formula  space group  system  functional  result
orthorhombic Ca₃Mg₄Si₄  Immm  -  PBEsol, harmonic  minimum PBEsol ω_opt at Γ (< 0 if imaginary) 118 cm-1; highest Γ-point phonon frequency without LO-TO splitting (PBEsol) 339 cm-1; lowest phonon frequency at cell-doubling q-points (PBEsol, negative if imaginary) 70 cm-1; most negative phonon frequency (PBEsol, 0 if no imaginary modes) 0 cm-1; highest phonon frequency calculated with PBEsol 352 cm-1; average phonon frequency (PBEsol) 209 cm-1
hexagonal ZrPdSb  P6₃mc  element: Sb  PBEsol, harmonic  minimum PBEsol ω_opt at Γ (< 0 if imaginary) 70 cm-1; highest Γ-point phonon frequency without LO-TO splitting (PBEsol) 196 cm-1; lowest phonon frequency at cell-doubling q-points (PBEsol, negative if imaginary) 58 cm-1; most negative phonon frequency (PBEsol, 0 if no imaginary modes) 0 cm-1; highest phonon frequency calculated with PBEsol 212 cm-1; average phonon frequency (PBEsol) 129 cm-1
cubic K₂NaCrF₆  Fm3̄m  -  PBEsol, harmonic  minimum PBEsol ω_opt at Γ (< 0 if imaginary) -39 cm-1; highest Γ-point phonon frequency without LO-TO splitting (PBEsol) 551 cm-1; lowest phonon frequency at cell-doubling q-points (PBEsol, negative if imaginary) -34 cm-1; most negative phonon frequency (PBEsol, 0 if no imaginary modes) -39 cm-1; highest phonon frequency calculated with PBEsol 599 cm-1
tetragonal Li₂NiH₄  I4/mmm  -  PBEsol, harmonic  minimum PBEsol ω_opt at Γ (< 0 if imaginary) 232 cm-1; highest Γ-point phonon frequency without LO-TO splitting (PBEsol) 1700 cm-1; lowest phonon frequency at cell-doubling q-points (PBEsol, negative if imaginary) 84 cm-1; most negative phonon frequency (PBEsol, 0 if no imaginary modes) 0 cm-1; highest phonon frequency calculated with PBEsol 1755 cm-1; average phonon frequency (PBEsol) 663 cm-1